* cobalt metal (Co) (#225), free-standing (100) slab, 1.21 nm thick,, 7 atomic layers: DFT (PBEsol) (remark: this method missed its lab check on elements' work functions) work function 4.79 eV
* bare Mo(110), full inhibitor layer of trimethoxy(phenyl)silane (bound by SiPh(OMe)3 → SiC9H13O3* + ½ H2), 1.54 nm² cell, 1.3 molecules per nm²: r²SCAN+rVV10 work function 2.98 eV